Zn on Al's site near the interface of amorphous Al2O3 on amorphous InGaZnO4, 0.9 Å into the amorphous Al2O3 from interface 1, at a site bonded to 4 O
functional: TASK
remark: one site in one model; shallow levels aren't counted; includes a wider rearrangement of the stack
stable charge with the Fermi level at the VBM of amorphous InGaZnO4: 0.00 e
stable charge with the Fermi level at the CBM of amorphous InGaZnO4: -1 e

V_O with added S near the a-SiO2/a-InGaZnO4 interface, d_int = 6.4 Å (in a-InGaZnO4, from interface #1)
functional: TASK
remark: one site in one model; shallow levels aren't counted; the passivant doesn't stay bonded at the defect; includes a wider rearrangement of the stack; a more oxidized form may be more stable
stable charge with the Fermi level at the VBM of amorphous InGaZnO4: 6 e
stable charge with the Fermi level at the CBM of amorphous InGaZnO4: 0.00 e

interstitial O atom in the vicinity of the a-HfO2/a-InGaZnO4 interface, located 0.7 Å inside the amorphous InGaZnO4 layer from interface 1, coordinated by 1 In + 1 O at charge +1 and by 1 Ga + 1 In + 1 Zn at charge -2
functional: r2SCAN meta-GGA
remark: one site in one model; shallow levels aren't counted; includes a wider rearrangement of the stack; the defect moves or rebonds away from this site; its depth differs with its charge
stable charge with the Fermi level at the VBM of amorphous InGaZnO4: 1 e
stable charge with the Fermi level at the CBM of amorphous InGaZnO4: -2 e